DFT results

sapphire (Al2O3), P_Al, charge -4, C1 symmetry, atom: the defect's P, with 2 O and 2 Al as neighbours
functional: r2SCAN
highest single-atom vibrational wavenumber with all other atoms frozen: 481 cm⁻¹
Einstein-oscillator wavenumber ν̃_E for one atom vibrating along its second-stiffest axis in an otherwise rigid lattice: 441 cm⁻¹
Einstein wavenumber along the softest principal axis (all other atoms fixed): 377 cm⁻¹

β-SiC, B_Si-C_Si, 3C polytype, charge 0, Cs symmetry, atom: the defect's C, with 4 C as neighbours
functional: r2SCAN
highest single-atom vibrational wavenumber with all other atoms frozen: 765 cm⁻¹
Einstein-oscillator wavenumber ν̃_E for one atom vibrating along its second-stiffest axis in an otherwise rigid lattice: 689 cm⁻¹
Einstein wavenumber along the softest principal axis (all other atoms fixed): 623 cm⁻¹